DFT results

Task: estimate the r2SCAN+rVV10 result for C16H8Br2F4N2 in P-1.
Answer: size of the Br NMR quadrupolar coupling CQ 636 MHz and highest pure quadrupole resonance frequency of bromine 318 MHz

Q: What does r2SCAN give for Pd (palladium) in R-3m?
A: The electronic density of states at the Fermi level N(EF) is 1.28 per eV per atom.